DFT results

formula & system & theory & remark & result \\
\hline
perovskite cell of 8 BaZrO$_{3}$ units with 2 of its zirconium atoms replaced by tin & one quasi-random cell, stress-free, space group Cmcm, pseudocubic axes a ≤ b ≤ c & PBEsol & not checked against measurements; its symmetry isn't settled & lattice constant a 4.162 Å; lattice parameter b 4.162 Å; cell parameter along the c axis 4.170 Å; formula unit volume V$_{fu}$ 72.21 Å^3; avg. ∠M–X–M (X = anion linking MX₆ octahedra) 173.3 deg; largest deviation of α, β or γ from 90° 0.1 deg \\
BaZrO$_{3}$ (perovskite, 8 f.u.) with Zn-for-Zr substitution (×1) and O vacancy (×1) & lowest-energy configuration found, zero stress, space group Cm, pseudocubic axes with a ≤ b ≤ c & LDA & not checked against measurements & lattice constant a 4.127 Å; lattice parameter b 4.127 Å; cell parameter along the c axis 4.138 Å; formula unit volume V$_{fu}$ 70.49 Å^3; avg. ∠M–X–M (X = anion linking MX₆ octahedra) 169.5 deg; largest deviation of α, β or γ from 90° 0.1 deg \\
Ca,Ta-codoped polar orthorhombic ZrO$_{2}$ (Pca2₁) with 6.25% Ca and 12.5% Ta on the cation sites & stress-free, Zr$_{26}$Ta$_{4}$Ca$_{2}$O$_{64}$ SQS supercell, one configuration & r2SCAN & not checked against measurements & a 5.285 Å; lattice constant b 5.063 Å; unit-cell edge c 5.108 Å \\
sphalerite-structure ZnS:Mg (16.7 at.% of cations) & stress-free, Zn$_{40}$Mg$_{8}$S$_{48}$ SQS supercell, one configuration & r2SCAN & not checked against measurements & a 5.435 Å \\
Hf$_{0.75}$Zr$_{0.25}$O$_{2}$:Ca (Pca2₁, 6.25% cation-site substitution, 3.12% of O sites vacant for charge balance) & stress-free, Hf$_{23}$Zr$_{7}$Ca$_{2}$O$_{62}$ SQS supercell, one configuration & r2SCAN & not checked against measurements & a 5.265 Å; lattice constant b 5.044 Å; unit-cell edge c 5.108 Å \\
NaCl-type AlN with 12.5% Li and 12.5% P substitution on the cation sublattice & stress-free, Al$_{36}$Li$_{6}$P$_{6}$N$_{48}$ SQS supercell, one configuration & r2SCAN & not checked against measurements & a 4.041 Å \\
rock salt ZnO with Hf on 4.17% of the cation sites and compensating vacancies on 4.17% of the cation sites & stress-free, one quasi-random Zn44Hf2O48 cell & LDA & not checked against measurements & a 4.221 Å \\
NaCl-type GaN with 8.33% Be and 8.33% Ge substitution on the cation sublattice & stress-free, Ga$_{40}$Be$_{4}$Ge$_{4}$N$_{48}$ SQS supercell, one configuration & r2SCAN & not checked against measurements & a 4.210 Å \\
layered hexagonal AlN co-doped with 16.7 cat% Zn and 16.7 cat% Zr, held flat & ε$_{xx}$ = ε$_{yy}$ = 0% referred to the wurtzite phase's (0001) plane, one SQS realization, Al$_{32}$Zn$_{8}$Zr$_{8}$N$_{48}$ & PBEsol & not checked against measurements & a 3.225 Å; unit-cell edge c 4.625 Å \\
ZnS (wurtzite), Ca content 4.17% of cation sites & stress-free, Zn$_{46}$Ca$_{2}$S$_{48}$ SQS supercell, one configuration & PBEsol & not checked against measurements & a 3.810 Å; unit-cell edge c 6.236 Å \\
perovskite cell of 8 BaTiO$_{3}$ units with 1 of its barium atoms replaced by lead & SG R3m, σ$_{ij}$ = 0, pseudocubic a ≤ b ≤ c & PBEsol & not checked against measurements & lattice constant a 3.984 Å; lattice parameter b 3.984 Å; cell parameter along the c axis 3.984 Å; formula unit volume V$_{fu}$ 63.25 Å^3; avg. ∠M–X–M (X = anion linking MX₆ octahedra) 172.0 deg; largest deviation of α, β or γ from 90° 0.2 deg \\
Hf$_{0.5}$Zr$_{0.5}$O$_{2}$:(Y,Cl) in the polar Pca2₁ phase, 6.25% cation-site Y and 3.12% anion-site Cl & stress-free, Hf$_{15}$Zr$_{15}$Y$_{2}$O$_{62}$Cl$_{2}$ SQS supercell, one configuration & r²SCAN+rVV10 & not checked against measurements & a 5.297 Å; lattice constant b 5.092 Å; unit-cell edge c 5.103 Å \\